Simulation summary

Within PBEsol, CaPdCuZn (R3m) is found to have a min. optical phonon freq. at Γ (imag. as negative) of 83.71 cm^-1. Within HSE06, CaPdAl2Ge (Fmm2) is found to have a calculated band gap Eg of 0.0 eV.